Relaxed structures from a DFT study of a Si dangling bond (backed by one Ge, one O and one Si) near the interface of HfO2/SiO2 on Si0.75Ge0.25(001) strained to Si

They can include metastable forms and reference structures, such as a clean host or a free molecule. Learned potentials proposed many of the starting structures, and made any amorphous part.

A reaction's end (Ge22H4Hf33O130Si100, charge +1, net moment 1 μB), relaxed in HSE06:
289
Lattice="10.8885 0 0 0 10.8885 0 1.0626 -0.3853 38.1647" pbc="T T T"
O 2.84 2.762 0.122
Si 4.045 3.855 0.235
O 8.31 8.138 0.171
Si 9.477 9.267 0.212
Si 1.593 1.743 0.34
Si 1.998 7.063 0.295
Si 4.066 9.394 0.291
Si 7.204 6.982 0.413
Si 7.496 1.8 0.501
Si 9.131 3.565 0.506
Si 0.244 8.136 1.508
Si 8.513 0.049 1.641
Ge 2.824 0.056 1.559
Si 5.673 2.772 1.623
Si 3.067 5.508 1.639
Ge 5.581 8.179 1.639
Ge 8.297 5.387 1.75
Ge 0.058 2.749 1.775
Si 4.292 1.374 2.949
Ge 1.551 4.216 2.995
Si 9.809 6.789 2.967
Si 1.513 9.519 2.979
Ge 7.013 9.616 2.972
Si 6.907 4.089 3.146
Si 4.329 6.803 3.117
Si 9.758 1.289 3.184
Ge 8.397 8.159 4.345
Si 5.608 0.041 4.379
Ge 2.924 2.739 4.355
Si 8.339 2.711 4.431
Si 0.198 5.507 4.439
Si 2.907 8.199 4.373
Si 5.643 5.472 4.52
Si 0.253 10.84 4.475
Si 1.581 1.37 5.801
Si 6.969 1.366 5.757
Si 4.25 4.104 5.785
Si 9.726 4.096 5.777
Si 7.036 6.831 5.823
Si 1.565 6.853 5.758
Si 4.279 9.548 5.769
Si 9.734 9.517 5.773
Ge 8.351 -0.001 7.136
Ge 5.601 2.716 7.144
Si 2.959 0.047 7.16
Si 0.201 2.736 7.152
Ge 2.905 5.482 7.165
Si 8.401 5.472 7.167
Ge 11.061 8.146 7.169
Si 5.651 8.194 7.162
Si 9.729 1.376 8.516
Si 1.532 4.105 8.541
Ge 6.986 4.123 8.538
Si 4.321 6.819 8.547
Ge 1.562 9.573 8.535
Si 4.28 1.372 8.587
Si 9.715 6.794 8.593
Si 6.999 9.532 8.559
Si 5.68 0.027 9.924
Si 11.029 0.015 9.899
Ge 8.343 2.695 9.94
Si 2.932 2.8 9.896
Si 11.088 5.446 9.942
Ge 2.959 8.179 9.942
Si 8.352 8.174 9.934
Si 5.632 5.47 9.957
Si 1.548 1.398 11.134
Si 9.701 4.102 11.271
Si 1.552 6.81 11.309
Si 6.998 6.825 11.306
Si 4.372 9.556 11.277
Si 9.674 9.557 11.322
Si 6.981 1.344 11.388
Si 4.284 4.119 11.355
Ge 2.958 0.102 12.495
Ge 11.008 2.626 12.548
Si 11.113 8.225 12.637
Si 5.632 2.73 12.747
Ge 8.332 5.415 12.714
Si 2.974 5.574 12.703
Ge 5.674 8.186 12.746
Si 8.31 -0.037 12.778
Ge 1.598 4.029 13.834
Si 1.645 9.608 13.875
Si 9.632 6.999 13.98
Si 4.286 1.312 14.067
Si 9.733 1.277 14.066
Si 6.93 4.086 14.172
Si 4.231 6.925 14.197
Ge 6.996 9.54 14.344
Si 2.652 2.468 15.226
H 10.611 6.42 15.17
Si 0.529 0.168 15.3
Si 8.614 2.886 15.303
Si 3.248 8.774 15.356
Si 5.033 10.422 15.409
Si 11.075 4.913 15.507
Si 5.817 5.762 15.463
Si 8.196 7.876 15.643
O 1.527 1.393 15.711
O 9.718 4.066 15.717
O 7.058 6.743 15.87
O 3.046 3.289 16.563
O 8.136 2.142 16.665
O 11.191 10.244 16.703
H 5.286 -0.032 16.81
O 2.465 8.647 16.816
O 5.096 5.428 16.878
O 8.912 8.061 17.101
Si 1.278 9.368 17.684
O 6.452 3.549 17.992
Si 2.579 3.367 18.113
O 10.09 5.904 18.083
Si 7.828 2.712 18.156
O 1.044 3.97 18.177
Si 5.3 4.647 18.275
Si 9.801 7.486 18.349
O 11.222 8.249 18.359
O 9.201 3.491 18.584
O 2.65 1.898 18.737
O 3.808 4.212 18.769
Si 10.487 4.485 18.8
O 1.966 10.268 18.828
O 7.421 1.529 19.143
O 5.944 5.547 19.447
Si 2.055 0.751 19.696
O 9.024 7.697 19.77
O 11.438 1.251 20.051
O 6.647 10.076 20.126
Si 7.512 0.544 20.415
O 10.698 4.722 20.357
O 9.11 0.261 20.569
O 2.923 0.575 21.03
Si 6.378 5.179 20.971
Si 10.366 1.02 21.215
O 7.819 4.519 21.229
Si 9.198 7.971 21.373
Hf 5.986 8.799 21.467
O 5.27 4.157 21.594
O 6.376 6.656 21.654
O 10.369 8.928 21.728
O 7.068 1.194 21.81
O 3.242 5.753 21.825
O 10.018 2.409 22.045
Hf 9.701 4.453 22
O 4.142 8.221 22.008
O 9.31 6.563 22.22
O 7.856 8.555 22.179
O 2.852 3.14 22.333
O 1.551 7.695 22.304
Si 3.88 4.366 22.36
O 10.998 0.261 22.496
Si 3.013 7.186 22.523
O 5.397 10.259 22.743
Hf 3.137 1.03 22.953
O 11.273 4.796 23.3
Hf 0.688 9.223 23.279
O 2.58 9.95 23.436
Hf 7.572 6.638 23.486
Hf 6.572 0.841 23.703
O 4.889 1.938 23.743
O 1.57 1.809 23.867
O 3.832 4.603 24.009
O 6.466 5.013 23.98
Hf 10.425 1.531 24.12
O 8.85 4.856 24.089
O 8.398 1.979 24.163
O 3.348 7.215 24.194
O 5.874 7.613 24.19
Hf 1.836 3.821 24.336
Hf 4.43 9.194 24.295
O 11.454 7.819 24.811
Hf 10.418 6.024 24.89
O 8.724 7.433 24.939
O 10.634 10.601 24.895
Hf 5.036 5.918 25.148
O 6.209 10.149 25.061
O 3.701 0.326 25.215
Hf 7.489 3.604 25.175
O 10.999 3.059 25.416
O 1.371 5.477 25.608
O 6.57 1.673 25.694
Hf 4.533 2.185 25.877
O 2.706 2.996 26.045
O 5.576 4.004 26.081
Hf 2.147 7.309 26.169
O 3.701 8.768 26.186
O 6.692 6.261 26.482
O 3.747 6.022 26.663
O 8.6 9.758 26.681
O 9.782 5.987 26.763
Hf 6.816 -0.258 26.926
Hf 8.296 7.573 26.945
O 1.45 0.764 27.015
O 1.273 9.11 27.03
Hf 10.519 10.418 26.952
O 7.979 3.747 27.067
Hf 3.009 10.462 27.073
O 9.923 1.448 27.199
Hf 0.929 2.701 27.322
O 4.686 0.881 27.503
O 6.503 8.806 27.724
Hf 6.505 4.91 28.056
O 1.933 6.889 28.222
O 9.969 7.923 28.179
O 7.255 1.129 28.345
O 10.38 3.904 28.359
Hf 8.866 2.488 28.54
O 2.239 3.771 28.476
O 4.906 3.662 28.615
Hf 3.37 5.458 28.649
O 8.019 6.166 28.701
Hf 9.951 5.848 28.908
O 5.211 6.382 29.003
O 2.763 9.707 29.03
O 10.616 10.317 29.028
Hf 0.826 8.5 29.136
Hf 5.591 1.872 29.364
O 0.916 1.857 29.516
O 7.293 3.458 29.567
Hf 5.766 8.319 29.554
O 5.399 10.468 29.803
O 3.727 1.496 30.057
O 11.059 6.926 30.271
O 9.262 1.86 30.427
Hf 2.351 2.958 30.362
O 2.89 5.093 30.532
O 7.376 8.203 30.538
Hf 10.888 0.474 30.742
Hf 3.605 10.353 30.68
O 9.539 4.636 30.915
O 0.899 9.347 31.042
O 4.408 8.47 31.055
O 5.852 2.483 31.404
Hf 7.925 3.229 31.559
O 1.943 0.836 31.76
O 1.062 3.675 31.822
Si 10.582 4.483 32.127
Si 7.713 8.398 32.103
O 3.509 3.377 32.219
O 7.073 4.91 32.249
Hf 11.159 7.853 32.301
O 9.878 0.085 32.436
O 2.397 7.202 32.42
O 9.171 7.836 32.363
O 7.465 9.942 32.483
Hf 2.516 5.176 32.615
Si 4.827 2.587 32.672
O 7.815 1.697 32.797
O 11.241 5.799 32.774
O 6.506 7.579 32.918
O 3.213 9.83 32.858
O 4.248 1.11 33.041
Si 8.411 0.236 33.086
Si 2.741 0.463 33.148
O 4.731 5.942 33.105
Hf 4.056 7.942 33.121
O 9.775 3.573 33.238
Si 6.379 5.93 33.253
O 5.424 3.298 34.013
O 11.189 8.697 34.099
O 1.92 0.772 34.466
O 2.439 5.188 34.578
O 8.265 0.052 34.71
O 7.186 5.833 34.669
Si 9.984 3.417 34.894
O 3.421 7.597 34.98
O 11.509 2.869 35.246
O 8.8 2.482 35.432
O 9.628 4.889 35.442
O 9.265 7.445 35.419
O 3.486 2.514 35.505
Si 5.109 2.772 35.536
Si 10.76 8.118 35.529
Si 1.954 1.94 35.597
Si 8.487 6.043 35.625
Si 2.445 6.436 35.597
Si 7.807 1.224 35.717
O 6.197 1.552 35.668
O 11.831 6.967 35.896
O 5.439 3.757 36.799
O 10.81 9.187 36.786
O 1.864 1.244 37.058
O 2.852 5.864 37.07
O 7.87 5.975 37.127
O 8.112 0.766 37.228
H 5.784 9.586 37.255
H 10.692 3.62 37.356
O 4.007 7.921 37.991

A reaction's end (Ge22H4Hf33O130Si100, charge +1, net moment 1 μB), relaxed in r2SCAN:
289
Lattice="10.8885 0 0 0 10.8885 0 1.0626 -0.3853 38.1647" pbc="T T T"
O 2.838 2.774 0.097
O 8.306 8.145 0.145
Si 4.047 3.869 0.22
Si 9.475 9.277 0.198
Si 1.589 1.756 0.326
Si 1.996 7.063 0.288
Si 4.065 9.398 0.278
Si 7.203 6.985 0.4
Si 7.502 1.81 0.482
Si 9.141 3.581 0.484
Ge 2.822 0.065 1.542
Si 0.242 8.144 1.497
Si 8.513 0.06 1.633
Si 5.675 2.78 1.606
Si 3.069 5.514 1.637
Ge 5.583 8.187 1.627
Ge 8.3 5.396 1.736
Ge 0.061 2.76 1.766
Si 4.291 1.383 2.935
Ge 1.553 4.22 2.993
Si 9.806 6.798 2.96
Si 1.515 9.528 2.968
Ge 7.014 9.623 2.964
Si 6.91 4.097 3.134
Si 4.331 6.815 3.109
Si 9.76 1.301 3.175
Ge 8.397 8.168 4.342
Si 5.609 0.048 4.371
Ge 2.927 2.745 4.352
Si 8.339 2.72 4.428
Si 0.199 5.516 4.434
Si 2.906 8.208 4.368
Si 0.253 -0.039 4.467
Si 5.645 5.48 4.512
Si 1.582 1.377 5.798
Si 6.969 1.373 5.756
Si 4.252 4.111 5.782
Si 9.727 4.105 5.776
Si 7.036 6.839 5.819
Si 1.565 6.861 5.758
Si 9.735 9.526 5.771
Si 4.279 9.557 5.766
Ge 8.351 0.006 7.137
Ge 5.602 2.723 7.145
Si 2.959 0.053 7.162
Si 0.202 2.742 7.153
Ge 2.906 5.487 7.165
Si 8.4 5.479 7.168
Si 5.651 8.201 7.162
Ge 11.061 8.154 7.169
Si 9.728 1.382 8.52
Si 1.534 4.112 8.545
Ge 6.987 4.129 8.541
Ge 1.562 9.579 8.538
Si 4.281 1.38 8.589
Si 4.32 6.826 8.55
Si 9.716 6.803 8.595
Si 7 9.539 8.561
Si 5.68 0.033 9.93
Si 11.031 0.021 9.906
Ge 8.344 2.703 9.946
Si 2.933 2.804 9.904
Si 11.086 5.453 9.948
Ge 2.957 8.184 9.947
Si 8.353 8.18 9.942
Si 5.632 5.474 9.963
Si 1.548 1.405 11.147
Si 9.698 4.109 11.282
Si 1.552 6.815 11.317
Si 6.997 6.831 11.317
Si 4.368 9.562 11.283
Si 9.674 9.562 11.332
Si 6.983 1.351 11.394
Si 4.285 4.124 11.366
Ge 2.957 0.106 12.508
Ge 11.009 2.636 12.561
Ge 8.334 5.424 12.731
Si 2.968 5.572 12.716
Si 11.113 8.228 12.651
Si 8.309 -0.03 12.79
Si 5.635 2.735 12.76
Ge 5.67 8.191 12.755
Ge 1.588 4.037 13.861
Si 1.644 9.613 13.891
Si 9.638 7.001 13.996
Si 4.286 1.316 14.08
Si 9.736 1.284 14.079
Si 6.934 4.088 14.192
Si 4.227 6.926 14.204
Ge 6.995 9.544 14.356
Si 2.652 2.472 15.24
H 10.617 6.427 15.214
Si 0.527 0.171 15.32
Si 8.624 2.891 15.325
Si 3.245 8.774 15.374
Si 5.033 10.427 15.429
Si 11.082 4.927 15.537
Si 5.81 5.764 15.475
O 1.532 1.393 15.744
Si 8.196 7.876 15.652
O 9.725 4.071 15.759
O 7.052 6.746 15.89
O 3.062 3.293 16.576
O 8.146 2.132 16.683
O 11.18 10.241 16.721
H 5.288 -0.024 16.831
O 2.455 8.637 16.832
O 5.078 5.438 16.89
O 8.909 8.062 17.113
Si 1.268 9.36 17.702
O 6.459 3.562 17.985
Si 2.589 3.36 18.127
O 10.08 5.891 18.09
Si 7.826 2.711 18.171
O 1.047 3.955 18.188
Si 5.3 4.653 18.284
Si 9.792 7.476 18.361
O 11.215 8.238 18.382
O 9.206 3.474 18.616
O 2.67 1.886 18.744
O 3.812 4.21 18.793
Si 10.49 4.476 18.814
O 1.961 10.259 18.845
O 7.394 1.534 19.159
O 5.95 5.556 19.451
Si 2.062 0.747 19.708
O 9.004 7.681 19.78
O 0.561 1.268 20.058
O 6.651 10.068 20.139
Si 7.514 0.542 20.424
O 10.718 4.732 20.369
O 9.117 0.264 20.557
O 2.93 0.559 21.044
Si 6.39 5.178 20.973
Si 10.37 1.023 21.216
O 7.835 4.516 21.22
Si 9.201 7.973 21.378
Hf 5.992 8.799 21.487
O 5.285 4.144 21.593
O 6.39 6.655 21.663
O 10.383 8.934 21.698
O 7.082 1.191 21.826
O 3.253 5.741 21.816
O 10.018 2.412 22.05
Hf 9.712 4.452 22.005
O 4.14 8.216 22.01
O 9.322 6.568 22.235
O 7.867 8.567 22.2
O 2.859 3.123 22.326
O 1.546 7.676 22.303
Si 3.89 4.351 22.355
O 10.999 0.259 22.498
Si 3.013 7.171 22.52
O 5.376 10.274 22.744
Hf 3.155 1.019 22.966
O 11.294 4.8 23.297
Hf 0.685 9.214 23.272
O 2.571 9.937 23.443
Hf 7.582 6.636 23.495
Hf 6.576 0.836 23.716
O 4.906 1.953 23.754
O 1.579 1.794 23.879
O 3.837 4.592 24.008
O 6.471 5.006 23.97
Hf 10.427 1.519 24.129
O 8.861 4.849 24.095
O 8.404 1.97 24.168
O 3.348 7.201 24.194
O 5.877 7.615 24.183
Hf 1.843 3.811 24.332
Hf 4.427 9.185 24.294
O 11.459 7.811 24.809
Hf 10.428 6.017 24.895
O 8.731 7.44 24.945
O 10.633 10.581 24.894
Hf 5.038 5.916 25.139
O 6.211 10.134 25.06
O 3.708 0.324 25.206
Hf 7.497 3.596 25.171
O 10.998 3.061 25.414
O 1.379 5.465 25.62
O 6.581 1.659 25.715
Hf 4.541 2.188 25.892
O 2.713 2.992 26.052
O 5.584 4.002 26.077
Hf 2.151 7.302 26.167
O 3.711 8.758 26.189
O 6.697 6.258 26.473
O 3.756 6.012 26.66
O 8.595 9.754 26.682
O 9.788 5.978 26.765
Hf 6.809 -0.266 26.929
Hf 8.294 7.573 26.945
O 1.449 0.76 27.004
O 1.274 9.102 27.024
Hf 10.514 10.403 26.951
O 7.993 3.744 27.06
Hf 3.01 10.458 27.064
O 9.918 1.438 27.185
Hf 0.933 2.699 27.317
O 4.687 0.864 27.508
O 6.493 8.79 27.717
Hf 6.505 4.9 28.047
O 1.937 6.884 28.225
O 9.968 7.929 28.177
O 7.263 1.115 28.354
O 10.385 3.898 28.358
Hf 8.872 2.479 28.535
O 2.24 3.77 28.473
O 4.903 3.64 28.593
Hf 3.371 5.454 28.647
O 8.018 6.158 28.701
Hf 9.95 5.838 28.91
O 5.219 6.365 29.002
O 2.762 9.704 29.021
O 10.614 10.318 29.031
Hf 0.828 8.496 29.135
Hf 5.594 1.863 29.363
O 0.918 1.85 29.501
Hf 5.761 8.305 29.549
O 7.294 3.456 29.558
O 5.404 10.461 29.811
O 3.725 1.489 30.053
O 11.063 6.922 30.272
O 9.272 1.866 30.43
Hf 2.351 2.95 30.357
O 2.901 5.094 30.534
O 7.378 8.184 30.527
Hf 10.894 0.474 30.742
Hf 3.601 10.343 30.674
O 9.531 4.653 30.89
O 4.394 8.449 31.044
O 0.915 9.346 31.043
O 5.846 2.49 31.394
Hf 7.923 3.229 31.55
O 1.941 0.844 31.757
O 1.048 3.674 31.806
Si 10.569 4.49 32.109
Si 7.704 8.389 32.096
O 3.495 3.364 32.227
O 7.067 4.914 32.228
Hf 11.156 7.854 32.297
O 9.874 0.078 32.433
O 2.385 7.197 32.416
O 9.164 7.828 32.366
O 7.454 9.937 32.466
Hf 2.506 5.169 32.612
Si 4.826 2.586 32.668
O 7.799 1.692 32.787
O 11.226 5.799 32.778
O 6.49 7.576 32.912
O 3.207 9.823 32.854
O 4.257 1.104 33.045
Si 8.4 0.231 33.075
Si 2.743 0.462 33.144
O 4.714 5.927 33.095
Hf 4.047 7.936 33.115
O 9.746 3.573 33.208
Si 6.364 5.923 33.241
O 5.433 3.308 34.002
O 11.194 8.706 34.09
O 1.919 0.768 34.464
O 2.426 5.173 34.577
O 8.254 0.048 34.701
O 7.175 5.823 34.657
Si 9.968 3.421 34.868
O 3.407 7.588 34.975
O 11.495 2.873 35.211
O 8.779 2.493 35.416
O 9.63 4.899 35.416
O 9.251 7.456 35.401
O 3.478 2.532 35.487
Si 5.105 2.785 35.526
Si 10.751 8.122 35.518
Si 1.945 1.952 35.579
Si 8.48 6.045 35.608
Si 2.429 6.426 35.594
Si 7.795 1.225 35.705
O 6.183 1.553 35.667
O 11.813 6.96 35.89
O 5.439 3.78 36.782
O 10.807 9.2 36.769
O 1.848 1.266 37.048
O 2.842 5.853 37.067
O 7.869 5.971 37.115
O 8.115 0.761 37.214
H 5.783 9.59 37.24
H 10.713 3.64 37.339
O 4.011 7.917 37.974
